Task: estimate the PBEsol ΔSCF on r2SCAN+rVV10 geometries result for a surface Hf atom (bonded to 4 O and 2 F, and to O of the adsorbate; 1.1 Å below the adsorbate-free surface's top heavy atom; one of 2 alike) beside intact adsorbed Mo(CO)6 on HfO₂(001) (monoclinic, fluorinated, bridging F: 7.6 nm⁻²) (0.95 nm⁻² coverage) (remark: its lab check passed, but had no case like this; one of several forms of this termination; the surface is metastable, as it has a lower form; less sure for a transition metal in a compound).
Answer: Hf 4f7/2 core-level shift with respect to the substrate line 0.15 eV